the gas-phase dissociative electron attachment e⁻ + AsOBr3 → AsBr3⁻ + O / PBE0-D3(BJ)//ωB97X-D3(BJ) (remark: not checked against measurements) / thermochemical threshold energy at 0 K 0.88 eV
(100) silicon with a 2×1 dimer reconstruction and every dimer atom singly Cl-terminated, etch step Cl2(g) → Cl (on the site's neighbour Si) + Cl (on the site's own Si), with the surface's Si-Si parted (the first reaction of Cl2 near the Si-O back bond of (*O)(*Si)(*SiCl)SiCl; O inserted in one of its back bonds), 1.18 nm² cell / r2SCAN+rVV10 (remark: its k-points omit Γ, so the gap may be too wide) / theoretical gap of the thin slab with its surface states (before the step) 1.71 eV / theoretical gap of the thin slab with its surface states (at the transition state) 1.20 eV / theoretical gap of the thin slab with its surface states (with the products adsorbed) 1.67 eV
InGaZnO$_{4}$ (amorphous), O atom (bonded to 2 In and 2 Ga; 2.88 Å from the defect) at interstitial H (charge -1; as a hydroxyl; nearest metals In at 2.6 Å, Zn at 2.6 Å, Ga at 2.7 Å, In at 2.7 Å and In at 2.7 Å) / LAK on r2SCAN geometries (remark: such values missed their lab check; a learned potential made the glass; metals trap two of the electrons, and in HSE06 such forms are almost never as stable as charge +1) / quadrupole coupling C_Q of ¹⁷O 1.91 MHz
free-standing (0001) film of 6 cation layers cut from layered hexagonal (P63/mmc) GaN, indexed on a 3.3 × 3.3 × 4.7 Å cell, bare / r2SCAN+rVV10 (remark: not checked against measurements; the k-mesh can miss a band edge) / electron affinity (from the bulk band edge, mean of both faces) 3.16 eV
In-Ga-O in the amorphous phase (In:Ga at. ratio 1:1), O atom (bonded to 2 In and 2 Ga; 3.58 Å from the defect) at an O vacancy (charge 0; the missing O was bonded to 3 In and 1 Ga; nearest metals Ga at 1.7 Å, In at 2.0 Å, In at 2.5 Å, In at 2.7 Å and In at 3.2 Å) / HSE06 on r2SCAN geometries (remark: such values missed their lab check; a learned potential made the glass; it may ionize in a larger cell) / quadrupole coupling C_Q of ¹⁷O 2.01 MHz
4H-SiC (P63mc), Mn on Si's site, 4H polytype, charge 0, spin 3/2, on the hexagonal site of Si, about C3v symmetry, nucleus: C with 4 Si at 1.88 to 1.89 Å, 4.77 Å from the atom with the most spin, mean of 3 alike / PBEsol on HSE06 geometries (remark: may be spin-contaminated) / isotropic ¹³C hyperfine coupling a 3.47 MHz / axial ¹³C hyperfine coupling b (A∥ = a + 2b) 0.44 MHz / net spin on the atom (in its Voronoi cell) 0.009 electrons
hydroxylated (-111) face of monoclinic-phase HfO$_{2}$ bearing 2.3 terminal and 2.3 bridging OH groups per square nanometer, S atom (bonded to 2 C, and to Hf of the surface) of intact adsorbed thiophene, coverage 0.76 per nm² / r2SCAN ΔSCF on r2SCAN+rVV10 geometries (remark: not checked against measurements) / core-level S 2p3/2 binding-energy shift (relative to S bonded to 2 C in gaseous thiophene) -0.44 eV / initial-state part of the S 2p3/2 shift (relative to S bonded to 2 C in gaseous thiophene) 0.83 eV / final-state (screening) part of the S 2p3/2 shift (relative to S bonded to 2 C in gaseous thiophene) -1.27 eV
a 4-layer stack of InSe in AbbA BccB CaaC AbbA stacking, sites lettered from the bottom, anions in capitals / HSE06 on r2SCAN+rVV10 geometries (remark: not checked against measurements; rough at this method's coarser settings) / mean electrostatic potential at layer 2's atoms minus layer 1's (from the bottom) 14.0 mV / mean electrostatic potential at layer 3's atoms minus layer 2's (from the bottom) 0.7 mV / mean electrostatic potential at layer 4's atoms minus layer 3's (from the bottom) -13.0 mV
elementary step SiHCl$_{2}$* → SiHCl* + Cl* at the Co/Si-terminated (110) surface of CoSi$_{2}$ / r2SCAN+rVV10//rev-vdW-DF2 (remark: the same calculation in rev-vdW-DF2 missed its lab check) / activation barrier from the adsorbed reactant 0.35 eV
the aqueous cleavage of the In-O bond of In(OH)2(H2O)-OSn(OH)3 (a cluster model of an oxide of In, Ga, Zn or Sn, such as IGZO or ITO) by F⁻, 3 further explicit waters, etchant at 1 mol/L, a path on which the metal first binds the new group / LC-ωPBE-D3(BJ)/SMD//B3LYP-D4 (remark: this method missed its lab check; includes the metal's uptake of water; the metal may hold too few waters; forms with a further bridge, which can be much lower, were left out) / Gibbs energy of the reactant complex relative to the separated reactants (25 °C) -74.3 kJ/mol / Gibbs energy of the first transition state relative to the separated reactants (In-F forms, 25 °C) -49.9 kJ/mol / Gibbs energy of the intermediate relative to the separated reactants (with the bond whole and a new group other than water on the metal, 25 °C) -86.7 kJ/mol / Gibbs energy of the second transition state relative to the separated reactants (In-O breaks, 25 °C) -54.1 kJ/mol / Gibbs energy of the product complex relative to the separated reactants (25 °C) -68.6 kJ/mol
bare α-Al2O3(0001), reaction Al* + TiF4(g) → [1 Ti in Al's place, with 1 F adsorbed]* + AlF3(g) at a top Al atom (originally bonded to 3 O), 1.37 nm² cell / ωB97M-V//r2SCAN+rVV10 (remark: not checked against measurements) / reaction energy of the conversion -0.61 eV
α-cristobalite SiO2(101) with 4.9 single silanols per nm², reaction Mg-O-H* + Hf(NMe2)4 → Mg-O-Hf(NMe2)3* + HNMe2 (next cycle's ligand exchange; following O-H* + MgCp2 → O-Mg(C5H5)* + CpH and then O-Mg(C5H5)* + H2O → O-Mg(OH)* + CpH; the grafted Mg is bonded to two O and one OH of the surface), 1.63 nm² cell / HSE06-D3(BJ)//r2SCAN+rVV10 (remark: r2SCAN+rVV10 missed its lab check on barriers; a barrierless path may exist; a lower path may exist; other bonds change too; the reference surface relaxed to a lower form) / activation barrier (from the adsorbed state) 0.63 eV
clean (2×1)-reconstructed Si$_{0.75}$Ge$_{0.25}$(001) under −1.0% epitaxial strain, matched to Si, reaction SiH4(g) → SiH3* + H* (dissociative adsorption; SiH3 goes to the Ge atom and H to the Si atom) at the two atoms of one dimer (bare Si and bare Ge), 2.36 nm² cell / transition-state theory on HSE06-D3(BJ)//r2SCAN+rVV10 (remark: r2SCAN+rVV10 missed its lab check on barriers; one random arrangement of the alloy) / log10 of the rate constant of crossing the barrier in s⁻¹ (from the adsorbed state, 800 °C) 10.2 / log10 of the rate constant of crossing the barrier in s⁻¹ (from the adsorbed state, 1000 °C) 10.6
individual Ta adatom on monolayer graphene / r2SCAN+rVV10 / distance to the nearest C atom (at its lowest site) 2.39 Å / height above the clean surface's outermost atom (at its lowest site) 1.88 Å / Bader charge (at its lowest site) 0.78 e / magnitude of its Hirshfeld spin moment (at its lowest site) 3.18 μB
amorphous oxide with a metal composition of In:Ga:Zn = 1:1:4, O atom (neighbours Ga at 1.85 Å (which has 4 O), Zn at 1.99 Å (4 O), Zn at 2.06 Å (4 O), Zn at 2.40 Å (4 O); 2.82 Å from the defect) at an O vacancy (charge 0; the missing O was bonded to 2 Ga and 1 Zn; nearest metals Ga at 1.4 Å, Ga at 1.6 Å, Zn at 1.7 Å, Ga at 3.1 Å and Ga at 3.5 Å) / LAK ΔSCF on r2SCAN geometries (remark: not checked against measurements; a learned potential made the glass) / core-level O 1s binding-energy shift (relative to its element's mean in the defect-free film) 0.03 eV
CH$_{3}$N(C)CH on Co(0001) / rev-vdW-DF2 / shortest bond from adsorbate C to surface Co 1.83 Å / shortest bond from adsorbate N to surface Co 2.08 Å / longest C-N bond length within the adsorbate 1.47 Å / longest C-H bond length within the adsorbate 1.11 Å
Al at the coincidence interface of Mo(110) with Ta-terminated WC-type TaN(0001), one solute atom per 1.05 nm², matched at 15:14 surface cells, rotated by 0.4°, TaN strained by 1.4% and -0.7% / r2SCAN meta-GGA (remark: not checked against measurements; an idealized interface, with no sites tried inside the TaN; the host has moments that may be an artifact) / free-surface segregation energy from a substitutional site in bulk Mo (negative if bound) (solute on the Mo fracture surface) -0.80 eV
gas-phase reaction POF3 → PF2O + F / r2SCAN-D4//PBE0-D3(BJ) (remark: not checked against measurements) / reaction enthalpy at 298 K 571.6 kJ/mol
fluorinated monoclinic HfO2(-111), with 18.3 F per nm², reaction Hf* + 4 F* + 3 Sn(acac)2(g) → Hf vacancy + HfF(acac)3(g) + 3 SnF(acac)(g) at a top Hf atom (originally bonded to already come out onto the surface, 6.3 Å from its site, and has 6 F), in a rebuilt form of the surface, 1.31 nm² cell / ωB97M-V//r2SCAN+rVV10 (remark: r2SCAN+rVV10 missed its lab check on which materials etch; the surface has many rebuilt forms, and lower ones may exist; the surface is metastable, as it has a lower form) / overall reaction energy per atom removed 1.94 eV
second transition state in the aqueous cleavage of the Si-N bond of Si(OSi(OH)3)(OH)2-NHSiH3 (a cluster model of nitride with silica on it) by water, 3 further explicit waters, in pure water, associative path; at this point: 2 H transfers / ωB97M-V/SMD//B3LYP-D4 / Si-N Wiberg bond order (bond to the leaving group) 0.43 / intrinsic atomic orbital charge on the central Si 1.86 e / intrinsic atomic orbital charge on the leaving N -0.94 e
wurtzite ZnO, substitutional N impurity at the O site (NO), charge -1, C3v symmetry, local vibrational mode: the 3rd highest of 3, mostly of atoms other than the defect's N, in a phonon gap / HSE06 at r2SCAN's lattice (remark: its lab check passed, but had no case like this) / harmonic wavenumber 285 cm-1
Cd2 Ge2 Sr1 (I4/mmm), r2SCAN structure / LAK + Boltzmann transport with a constant mean free path (remark: the same calculation in r2SCAN missed its lab check; the mean Hall coefficient's sign depends on the scattering that is assumed) / ordinary weak-field Hall coefficient at 295 K (negative if electron-like) (field along a) -2.31 ×10⁻¹⁰ m³/C / ordinary weak-field Hall coefficient at 295 K (negative if electron-like) (field along c) 0.822 ×10⁻¹⁰ m³/C / ordinary weak-field Hall coefficient at 295 K (negative if electron-like) (averaged over directions) -1.26 ×10⁻¹⁰ m³/C
reaction NH3* + I* → NH2* + HI* on TiN(100) / non-spin-polarized r2SCAN+rVV10//rev-vdW-DF2 (remark: the same calculation in rev-vdW-DF2 missed its lab check; these minima needn't be the lowest) / forward barrier from the local minimum just before the transition state 2.515 eV / reverse barrier from the local minimum just after the transition state 0.007 eV
the gas-phase dissociative electron attachment e⁻ + SiF3(NEtMe) → SiF2(NEtMe) + F⁻ / r2SCAN-D4//ωB97X-D3(BJ) (remark: not checked against measurements) / thermochemical threshold energy at 0 K 3.51 eV